First-principles data

## hexagonal RbHfTe<sub>3</sub> (space group P6<sub>3</sub>/mmc)
r2SCAN meta-GGA results
magnetic moment: 0.00 μB/atom

## triclinic Bi<sub>2</sub>B<sub>6</sub>O<sub>9</sub>S<sub>3</sub> (space group P-1)
r²SCAN+rVV10 results
magnetic moment: 0.00 μB/atom

## Ir3Al2Si4 (space group C2/m)
r2SCAN meta-GGA results
magnetic moment: 0.00 μB/atom

## monoclinic Sn<sub>3</sub>Se<sub>2</sub>Br<sub>2</sub> (space group C2/m)
r²SCAN+rVV10 results
magnetic moment: 0.00 μB/atom

## cubic FrTlSnBr<sub>6</sub> (space group F-43m)
HSEsol results
magnetic moment: 0.00 μB/atom

## monoclinic Bi<sub>5</sub>Cu<sub>4</sub>S<sub>10</sub> (space group C2/m)
DFT (PBE) results
magnetic moment: 0.00 μB/atom

## tetragonal BaAg<sub>2</sub>SiSe<sub>4</sub> (space group I-42m)
HSE06 hybrid DFT results
magnetic moment: 0.00 μB/atom

## tetragonal RbMgBr<sub>3</sub> (space group P4/mbm)
r2SCAN meta-GGA results
magnetic moment: 0.00 μB/atom

## rhombohedral BaCrF<sub>6</sub> (space group R-3m)
DFT (PBE) results
magnetic moment: 0.25 μB/atom

## tetragonal LiSr<sub>4</sub>As<sub>2</sub>Te (space group I4/mcm)
DFT (PBE) results
magnetic moment: 0.12 μB/atom

## cubic As<sub>2</sub>O<sub>3</sub> (space group F-43m)
r²SCAN+D4 results
magnetic moment: 0.00 μB/atom

## monoclinic Li<sub>5</sub>Fe<sub>2</sub>Si<sub>2</sub>O<sub>9</sub> (space group C2/m)
r²SCAN+U results
magnetic moment: 0.00 μB/atom

## NaY2FeO4 (space group P-3m1)
r²SCAN+U results
magnetic moment: 0.00 μB/atom

## spinel MgAl<sub>2</sub>S<sub>4</sub>
DFT (PBE) results
magnetic moment: 0.00 μB/atom

## K2NiF4-type Sr<sub>2</sub>CrO<sub>4</sub>
r²SCAN+U results
magnetic moment: 0.00 μB/atom

## tetragonal EuAu<sub>2</sub>Si<sub>2</sub> (space group I4/mmm)
DFT (PBE) results
magnetic moment: 0.00 μB/atom